Task: estimate the HSE result for O interstitial near the Ge(001) interface with Al2O3 (0.1 Å into the amorphous Al2O3 from interface 2, the lower (001) face of Ge against Al2O3, bonded to 1 Al + 2 Ge at charge 0, bonded to 2 Ge at charge -2) (remark: one site in one model; shallow levels aren't counted; the defect moves or rebonds away from this site).
Answer: stable charge state throughout the Ge band gap 0.00 e

Task: estimate the HISS result for H interstitial near the Ge(110) interface with GeO2 (1.3 Å deep in the amorphous GeO2 measured from interface #2, number of O bonds 1 for charge +1 e and 1 for charge -1 e) (remark: one site in one model; shallow levels aren't counted).
Answer: stable charge state throughout the Ge band gap 1 e

Task: estimate the HSE result for HfO2/Ge(001) interface with a nearby oxygen vacancy (lower Ge(001)/a-HfO2 interface (interface 2), 4.4 Å into the a-HfO2, site bonded to 3 Hf) (remark: one site in one model; shallow levels aren't counted; a lower structure may be missing).
Answer: stable charge state throughout the Ge band gap 2 e

Task: estimate the TASK result for interstitial H near the interface of pseudomorphic Ge on Si(001) (bonded to 2 Si (charge +1) or 1 Si (charge -1), 4.1 Å into Si from interface 1) (remark: one site in one model; shallow levels aren't counted).
Answer: stable charge state throughout the Ge band gap -1 e